DFT results

Cr2Si in Pmmn, no. 59; r²SCAN; largest local moment 1.93 μ_B; spontaneous magnetization 0.00 T; absolute value of the spin polarization at E_F 0.00 %
Gd2Ni2O5 in P-1, no. 2; r2SCAN+U (remark: the magnetic order is undecided); net magnetization 0.33 Bohr magnetons per atom
Cu3PdO3 in P4122; r2SCAN+U+rVV10; shear modulus μ 19 GPa; Young's modulus 56 GPa
(10-12) MgRu2O6 surface in P-31m, no. 162; r²SCAN; surface energy σ 0.92 J m⁻²